compound; symmetry; system; theory; remark; result
Tl2NpS2Cl2; C2/m; -; r²SCAN+rVV10; -; net spin moment 0.00 μB/atom
potassium gadolinium zinc telluride (KGdZnTe3); Cmcm; -; r²SCAN+rVV10; -; paramagnetic Curie–Weiss temperature -6.5 K
ytterbium copper antimonide (YbCuSb2); P4/nmm; -; r2SCAN; -; energy of the lowest plasmon mode 14.89 eV
barium dititanate; C2; -; r2SCAN; -; "one-dimensional rms displacement of Ba atoms at 298 K 0.082 Å; one-dimensional rms displacement of Ti atoms at 298 K 0.066 Å; one-dimensional rms displacement of O atoms at 298 K 0.082 Å"
CrRh5Pt2; I4/mmm; -; r²SCAN+SOC; -; "orbital moment μ_L of Cr for spins parallel to the c axis 0.019 μB; orbital moment μ_L of Pt for spins parallel to the c axis 0.041 μB; orbital moment of Cr for a-axis magnetisation 0.011 μB; orbital moment of Pt for a-axis magnetisation 0.061 μB"
potassium rhodium iridium sulfide (K4Rh3IrS8); R-3m; Ir-193 Moessbauer spectrometry; r2SCAN; -; "quadrupolar splitting for Ir 1.35 mm/s; Ir-site V_zz 8.75 ×10²¹ V/m²; asymmetry parameter of the electric field gradient at Ir 0.00"
lanthanum gallium oxide (La3GaO); C2/m; -; r²SCAN+rVV10; -; "magnitude of the O quadrupole coupling constant 0.388 MHz; highest ν_NQR(O) 0.111 MHz"
monolayer BiOCl on TiC(100); -; -; r²SCAN+rVV10 with HSE06 band edges; this method failed a lab check: a barrier's change between two contacts, against spectra; Schottky barrier Φ_n -0.204 eV
MnNi4Pt5 intermetallic; Pmmm; -; r²SCAN+SOC; -; "orbital magnetic moment of manganese with spins along the b axis 0.035 μB; orbital moment μ_L of Mn for spins parallel to the c axis 0.048 μB"
Ni2W(CN)8; I4/mcm; at 300 K; r2SCAN; -; frequency at 90% cumulative lattice thermal conductivity 268 1/cm
BiP4O12; C2/c; -; r2SCAN; -; "density of states effective mass for electrons 8.5 m_0; effective density of states for electrons at T = 300 K 6.2e+20 per cm³; energy of the next same-spin conduction band above the lowest conduction band 0.00 eV; hole effective mass 13 m_0; m*_DOS,h 6.2 m_0; effective density of states in the valence band at 300 K 3.9e+20 per cm³"
InCrTaO6; P42nm; -; r²SCAN+SOC; -; orbital moment μ_L of Cr for spins parallel to the c axis -0.028 μB
SCBO; I-42m; temperature: 300 K; r2SCAN; -; "lattice thermal conductivity along the a axis 2.4 W/m-K; lattice thermal conductivity κ_l in the b direction 2.4 W/m-K; LTC along the c-axis 1.2 W/m-K"
YCuW2O8; P-1; Nb on W's site, in the growth that favours it most; r²SCAN with HSE06 band edges; further charges may be stable; "ΔE_f(q = 0) with the Fermi energy at the VBM 0.39 eV; ΔE_f(q = -1) with the Fermi energy at the VBM 1.10 eV"
Sr2IrPtIn4; Amm2; -; r2SCAN; -; "Ir-site V_zz 15.4 ×10²¹ V/m²; asymmetry parameter of the electric field gradient at Ir 0.03; magnitude of the Ir quadrupole coupling constant 304 MHz; highest ν_NQR(Ir) 152 MHz; Pt-site V_zz 17.6 ×10²¹ V/m²; asymmetry parameter of the electric field gradient at Pt 0.18"
potassium gold plutonium bromide (KAu2PuBr8); P-1; -; r²SCAN+rVV10; -; "magnitude of the Au quadrupole coupling constant 321 MHz; highest ν_NQR(Au) 162 MHz"
MnCN2; R-3m; -; r2SCAN; -; "antiferromagnetic ordering temperature 74 K; mean-field transition temperature T_MF 113 K; paramagnetic Curie–Weiss temperature -335 K; energy span of the magnon dispersion 23 meV; maximum magnon velocity 17 km/s; minimum magnon velocity v_min 3.3 km/s"
Ca4Pd7Au6 intermetallic; Im-3m; -; r2SCAN; -; "Au-site V_zz -19.3 ×10²¹ V/m²; asymmetry parameter of the electric field gradient at Au 0.00; magnitude of the Au quadrupole coupling constant 256 MHz; highest ν_NQR(Au) 128 MHz"
rhombohedral LaAlO3; R-3c; interstitial H next to interstitial H; PBE0; -; "ε(0/2+) − E_v 3.75 eV; ε(2−/0) − E_v 5.80 eV"
Sc3ZrNi intermetallic; C2/m; -; r2SCAN; -; number of electrons outside the atoms per formula unit 0.09
zinc sulfide; P3m1; electron carriers; HSE06+SOC; -; "Seebeck coefficient (1e+18 cm⁻³ doping, 900 K) -432 uV/K; Seebeck coefficient (1e+19 cm⁻³ doping, 900 K) -241 uV/K; Seebeck coefficient (1e+20 cm⁻³ doping, 900 K) -87 uV/K"
strontium zinc technetium oxide (Sr6ZnTc2O12); C2/m; -; r²SCAN shifted to the HSE06 gap; -; optical constant n at 589 nm 1.93
Hf4Ni3Ir intermetallic; Pm; -; r2SCAN; -; "Ir-site V_zz 21.2 ×10²¹ V/m²; asymmetry parameter of the electric field gradient at Ir 0.84; magnitude of the Ir quadrupole coupling constant 418 MHz; highest ν_NQR(Ir) 233 MHz"
CaTaIr2Al intermetallic; I-4m2; -; r2SCAN; -; "Ir-site V_zz -24.1 ×10²¹ V/m²; asymmetry parameter of the electric field gradient at Ir 0.51; magnitude of the Ir quadrupole coupling constant 476 MHz; highest ν_NQR(Ir) 248 MHz"